First-principles data

Calculations on CuTaSe2 in P6_3mc, No. 186 with DFT-HSE06 yield a calculated band gap of 0.28 eV. Calculations on LiSmSi in P4/nmm with r2SCAN+rVV10 (remark: 4f levels left out) yield a calculated band gap of 0.00 eV. With DFT-HSE06, we obtain for SrLaInSeS3 in Pmc2_1, No. 26 a calculated band gap of 2.44 eV. With DD-r2SCANH with spin-orbit coupling, we obtain for Be2GeSiAs4 in Pc a calculated band gap of 1.34 eV.